DFT results

| crystal | system | theory | remark | minimum interatomic distance to Mo [angstrom] |
|---|---|---|---|---|
| added Mo atom in a-Ta$_{3}$N$_{5}$ | charge +5, mean over cells' lowest sites | r²SCAN | this method missed its lab check; a learned potential made the glass | 1.84 |